Formula  Symmetry  System  observed  Theory  Result
Al<sub>2</sub>MgN<sub>4</sub>Si  Cmc2<sub>1</sub>, No. 36  -  -  a fit to the RPA's screening (on r2SCAN's bands)  inverse range of the screening 1.39 Å⁻¹
YAu8Sc7S16  Pm  gap: HSE06, wavelength: 589, thickness: 500  -  r2SCAN with independent particles and HSE06's gap  spread of the onset of absorption between polarisations 0.31 eV; absorption coefficient at 589 nm 0.00 per μm; limiting solar efficiency of a film 500 nm thick 8.5 %; electronic permittivity by independent particles 7.66
ZnBeTe2  P-4m2  -  -  HSE06  calculated band gap 2.37 eV
Al<sub>2</sub>Mg<sub>3</sub>O<sub>18</sub>Si<sub>6</sub>  Cccm, No. 66  -  -  DD-r2SCANH  calculated band gap 8.97 eV
IrSbTe  P2<sub>1</sub>3, No. 198  -  density = 11.2 g/cm³ (pyrite type, 298 K, ordered, X-ray density)  SCAN  density 11.21 g/cm³
SrLu2H4O2  P-3m1  -  -  r²SCAN  bulk modulus 85 GPa
Cs<sub>2</sub>Te<sub>3</sub>Ti  Cmcm, No. 63  -  -  r2SCAN+rVV10  magnetic moment 0.00 μB/atom
H<sub>4</sub>LiPd<sub>3</sub>  I4/mmm, No. 139  -  -  r²SCAN  shear modulus 38 GPa; Young's modulus 104 GPa
Be<sub>2</sub>Te<sub>3</sub>Zn  P6<sub>3</sub>mc, No. 186  -  -  r²SCAN  density 5.25 g/cm³; energy above competing phases 26 meV/atom; cohesive energy 3.12 eV/atom
cubic tripotassium antimonide  -  temperature: 600, bands: hse06, doping: 21  -  Boltzmann transport with scattering in proportion to the density of states (r2SCAN's bands fitted to HSE06's, with spin-orbit coupling)  Seebeck coefficient with 10²¹ holes per cm³ at 600 K, with scattering in proportion to the density of states 169 μV/K
AuCuSiTe<sub>4</sub>Zn  I-4, No. 82  temperature: 600, bands: hse06, carriers: holes, doping: 19  -  derived from AMSET without the carriers' screening of phonons (r2SCAN's bands fitted to HSE06's, with spin-orbit coupling), and from the phonons' Boltzmann equation (r2SCAN)  peak figure of merit with holes at 600 K for the lattice scaled from 300 K 1.13
C<sub>3</sub>Cl<sub>2</sub>Li<sub>6</sub>  Pbca, No. 61  -  -  r²SCAN  lattice thermal conductivity along a at 300 K by the Boltzmann equation in r2SCAN 1.91 W/(m K); lattice thermal conductivity along b at 300 K by the Boltzmann equation in r2SCAN 1.59 W/(m K); lattice thermal conductivity along c at 300 K by the Boltzmann equation in r2SCAN 1.89 W/(m K); free path beyond which half of the heat is carried at 300 K by the Boltzmann equation in r2SCAN 9.1 nm; mean lattice thermal conductivity with one isotope of each element at 300 K by the Boltzmann equation in r2SCAN 1.82 W/(m K); share of the heat-carrying phonons' scattering that is by four-phonon collisions at 300 K by the Boltzmann equation in r2SCAN 14.1 %